[TASK] an As vacancy near the interface of Al2O3 on cation-terminated In0.5Ga0.5As(001), 2.0 Å into the In0.5Ga0.5As from interface 1, the upper cation-terminated (001) face of In0.5Ga0.5As against Al2O3 (remark: one site in one model; one charge is only metastable; the same calculation in HSE06 missed its lab check): transition level above valence band of In0.5Ga0.5As (+3/+2) = -0.17 eV